DD-PBE0 on HSE06 geometries run on wurtzite AlN [P6₃mc, #186], Li-Sc pair (LiAl–ScAl), net charge +1, electron spin 3/2, roughly Cs local symmetry finished: total spin-up minus spin-down population of the Al atoms = 0.01 electrons, total spin-up minus spin-down population of the Li atoms = 0.12 electrons, total spin-up minus spin-down population of the N atoms = 2.87 electrons, total spin-up minus spin-down population of the Sc atoms = 0.00 electrons